We ran r²SCAN on In₂AuBa₆ (P2₁/c) and found that its nearest neighbours (Ba–Au) is 3.23 Å and its nearest neighbours (Ba–In) is 3.56 Å.

When Ti2MnRh9 (P4/mmm) is calculated with r²SCAN, the nearest neighbours (Mn–Rh) is 2.69 Å, the nearest neighbours (Rh–Rh) is 2.69 Å and the nearest neighbours (Ti–Rh) is 2.70 Å.

We ran r²SCAN on Al₆IrLa (P4/mmm) and found that its nearest neighbours (Al–Al) is 2.51 Å, its nearest neighbours (Ir–Al) is 2.54 Å and its nearest neighbours (La–Al) is 3.28 Å.

When SnAg₄Ba₂Sb₃ (P-4m2) is calculated with r2SCAN+rVV10, the nearest neighbours (Ag–Sb) is 2.74 Å, the nearest neighbours (Ag–Sn) is 2.87 Å and the nearest neighbours (Ba–Sb) is 3.59 Å.

When Ni₂CaSiP (I4mm) is calculated with r²SCAN, the nearest neighbours (Ni–P) is 2.27 Å, the nearest neighbours (Ni–Si) is 2.29 Å and the nearest neighbours (Ca–P) is 3.01 Å.

When Mn₂P₃ (C2/m) is calculated with r²SCAN, the nearest neighbours (P–P) is 2.22 Å and the nearest neighbours (Mn–P) is 2.24 Å.

When Na2CoGaO4 (R-3m) is calculated with r2SCAN+U, the nearest neighbours (Co–O) is 1.95 Å, the nearest neighbours (Ga–O) is 2.00 Å and the nearest neighbours (Na–O) is 2.32 Å.

We ran r2SCAN+U on Mn₂NiTl₃Cl₉ (P-3m1) and found that its nearest neighbours (Ni–Cl) is 2.42 Å, its nearest neighbours (Mn–Cl) is 2.50 Å and its nearest neighbours (Tl–Cl) is 3.48 Å.

When NbTa₂O₆ (P4₂/mnm) is calculated with r²SCAN, the nearest neighbours (Ta–O) is 1.98 Å and the nearest neighbours (Nb–O) is 2.13 Å.

We ran r²SCAN on VNb₃C₂As₂ (P3m1) and found that its nearest neighbours (V–C) is 2.13 Å, its nearest neighbours (Nb–C) is 2.22 Å, its nearest neighbours (V–As) is 2.56 Å and its nearest neighbours (Nb–As) is 2.66 Å.

When InSr₂SbO₆ (C2/m) is calculated with r²SCAN, the nearest neighbours (Sb–O) is 1.98 Å, the nearest neighbours (In–O) is 2.15 Å and the nearest neighbours (Sr–O) is 2.50 Å.

We ran r²SCAN on K₂C₅O₉N₈ (P-1) and found that its nearest neighbours (O–N) is 1.21 Å, its nearest neighbours (C–N) is 1.31 Å, its nearest neighbours (N–N) is 1.34 Å, its nearest neighbours (C–O) is 1.36 Å and its nearest neighbours (K–O) is 2.68 Å.

We ran r²SCAN on Ga₂Nb₂Sc (P4/mbm) and found that its nearest neighbours (Ga–Ga) is 2.52 Å, its nearest neighbours (Nb–Ga) is 2.68 Å and its nearest neighbours (Sc–Ga) is 2.80 Å.

We ran r²SCAN on Y5In2Ge2 (Cmce) and found that its nearest neighbours (Y–Ge) is 2.90 Å and its nearest neighbours (Y–In) is 3.13 Å.

We ran r2SCAN+U+rVV10 on Cr₂TlCl₆ (P2₁/m) and found that its nearest neighbours (Cr–Cl) is 2.37 Å and its nearest neighbours (Tl–Cl) is 3.05 Å.

We ran r²SCAN on MgCu₆S₆ (R-3m) and found that its nearest neighbours (S–S) is 2.10 Å, its nearest neighbours (Cu–S) is 2.17 Å and its nearest neighbours (Mg–S) is 2.65 Å.